{"compound": "K2LiF3", "space_group": "C2/c", "method": "PET-MAD-S 1.6 (machine-learned potential)", "bulk modulus [GPa]": 34}
{"compound": "LaPdAs", "space_group": "Cmcm, orthorhombic", "method": "PET-OMat-S (machine-learned potential)", "formation energy [eV per atom]": -1.3}